HSE06 predicts that Ag3HgBr2F6 in C2/m has a sizes of the largest moments within atomic spheres (Ag) of 0.56 μB and a sizes of the largest moments within atomic spheres (Br) of 0.22 μB. r²SCAN predicts that Ba2RhSn6 in P-3m1 has a permittivity at 633 nm (ε1) of -1.7 and a permittivity at 633 nm (ε2) of 22. r2SCAN+rVV10 predicts that RbYSnCl6 in P312 has a volume of 33 Å³/atom. r2SCAN+rVV10 shifted to the HSE06 gap predicts that MgIn2Br3Cl in Immm has a refractive index at 589 nm (along a) of 2.26, a refractive index at 589 nm (along b) of 2.22 and a refractive index at 589 nm (along c) of 2.26.